First-principles data

Q: What does r2SCAN give for O interstitial in an Ru(0001)-electroded amorphous HfO₂ stack (3.0 Å from the outermost atomic plane of the electrode at interface 1, 10.5×10¹³ cm⁻²) (remark: one site in one model; includes another atom's leaving its site; only one void was searched; not checked against measurements)?
A: The defect formation energy for electrons exchanged with the electrode Fermi level, with respect to O₂ molecules is -1.89 eV.